C₁₄H₁₃N₂O₆V (space group P1̄, #2) / r²SCAN+rVV10 / mean Bader basin volume (N) 12.7 Å³ / mean Bader basin volume (H) 6.4 Å³ / mean Bader basin volume (V) 6.9 Å³ / mean Bader basin volume (C) 9.5 Å³ / mean Bader basin volume (O) 14.7 Å³
AlCuMg (space group Fmmm, #69) / DFT-r2SCAN / mean Bader basin volume (Mg) 6.6 Å³ / mean Bader basin volume (Cu) 23.8 Å³ / mean Bader basin volume (Al) 16.6 Å³
DyPdBi (space group F-43m) / DFT-r2SCAN / mean Bader basin volume (Dy) 17.8 Å³ / mean Bader basin volume (Pd) 23.4 Å³ / mean Bader basin volume (Bi) 32.9 Å³
Sn₅AgCa₂ (space group I4̄2m, #121) / DFT-r2SCAN / mean Bader basin volume (Ca) 14.6 Å³ / mean Bader basin volume (Ag) 24.9 Å³ / mean Bader basin volume (Sn) 31.0 Å³